{"formula": "diamond-cubic Ge", "sg": "Fd-3m", "case": "Ga on Ge's site next to interstitial Li, at the measured lattice, charge 0, atom: Ge with 3 Ge at 2.44 to 2.48 Å, 1 Ga at 2.47 Å and 1 Li at 2.78 Å, 2.5 Å from the defect", "xc": "PBEsol ΔSCF on r2SCAN geometries", "remark": "such values missed their lab check; one k-point can split like atoms by about 0.3 eV", "Ge 2p BE shift vs. pristine crystal [eV]": -0.19}
{"formula": "aqueous cleavage of the Si-N bond of Si(SiH3)3-NHSiH3 (a cluster model of silicon-rich nitride) by acid hydrolysis with H3O⁺", "case": "3 additional explicit water molecules, 1 M etchant, associative mechanism", "xc": "ωB97M-V/SMD//B3LYP-D4", "remark": "this method missed its lab check; in ωB97M-V/SMD it lies below a neighboring minimum, so is no barrier from that side", "ΔG(separated reactants → TS2) for Si–N bond cleavage with transfer of hydrogen at 25 °C [kJ mol⁻¹]": 29.7}
{"formula": "β-Si3N4(0001) with 6.0 Cl and 6.0 NH per nm²", "case": "etch step (*N)2(*NH)SiCl + H2O(g) → (*N)2SiCl(OH)···*NH2 (H2O adding across the Si-N back bond (to *NH)), 1.50 nm² cell", "xc": "HSE06-D3(BJ)//r2SCAN+rVV10", "remark": "r2SCAN+rVV10 missed its lab check on barriers", "barrier height ΔE‡ above the adsorbed pre-reaction complex [eV]": 1.77, "E_TS (relative to separated reactants) [eV]": 1.61}
{"formula": "chlorinated monoclinic HfO2(-111) with 2.3 terminal and 6.9 bridging Cl per nm²", "case": "one impact of a neutral 50 eV Ar atom, incident along the normal, aimed at a point 0.1 Å from the highest Hf atom, on a line that passes 0.10 Å from Hf at the top and 1.27 Å from O 1.5 Å below the top, slab at 0 K, at the moment of the greatest force on the projectile", "xc": "r2SCAN+rVV10 on r2SCAN geometries", "remark": "not checked against measurements; one trajectory, not a mean", "potential energy change ΔE_pot from the resting slab and far-off projectile [eV]": 39.11}
{"formula": "clean α-Al2O3(0001) slab", "case": "N atom (bonded to H and 2 C, and to Al of the surface) of intact adsorbed HNEtMe, adsorbed at an areal density of 0.73/nm²", "xc": "r2SCAN+rVV10", "N-H bond distance [Å]": 1.02, "shortest N–C bond length [Å]": 1.48, "max. N-C bond distance [Å]": 1.49, "length of the N-Al bond to the substrate [Å]": 1.97, "z − z(top heavy atom of the adsorbate-free surface) [Å]": 2.3}
{"formula": "fluorine diffusion from below toward the Ru(10-10) surface", "case": "1.4 F/nm², most stable site at 2.15–4.3 Å depth → most stable site at depth ≤ 2.15 Å", "xc": "BEEF-vdW + harmonic transition-state theory on rescaled rev-vdW-DF2 geometries and vibrations", "remark": "not checked against measurements", "log₁₀(k/s⁻¹) at 200 °C": 3.7, "log₁₀(k/s⁻¹) at 300 °C": 5.3, "log₁₀(k/s⁻¹) at 400 °C": 6.4}
{"formula": "CHCOH/Rh(100)", "xc": "optB88-vdW//rev-vdW-DF2", "remark": "the same calculation in rev-vdW-DF2 missed its lab check", "binding energy to the surface (negative if bound) [eV]": -3.88, "formation energy relative to CH4(g), H2O(g) and H2(g) [eV]": 1.55}
{"formula": "the reaction SiH3Cl* → SiH2Cl* + H* on Co/Si-terminated CoSi(100) precovered with 1.9 (Cp) per nm²", "case": "1.56 nm² cell", "xc": "RPBE//rev-vdW-DF2", "remark": "it may split as it lands", "transition-state energy relative to the adsorbed reactant [eV]": 0.40}